DFT results

formula	symmetry	system	functional	remark	directionally averaged hole effective mass (harmonic mean) [m0]
ordered In$_{0.5}$Ga$_{0.5}$S	P-6m2, #187	-	GGA-PBEsol	-	0.328
Pt2SSe3	-	sheet	GGA-PBEsol	doubtful	0.963
KSrHfBiO$_{6}$	F-43m, #216	-	GGA-PBEsol	doubtful	1.339
CdZn2S3	P3m1	-1.6% biaxial strain in the (0001) plane	mBJ	-	0.788